Calculated properties

Calculations on MnFeCo3 (P2/m, monoclinic) with r²SCAN yield a volumetric mass density of 8.26 g/cc, an atomization energy per atom of 4.60 eV atom⁻¹ and a D(E_F) of 0.31 per eV per atom.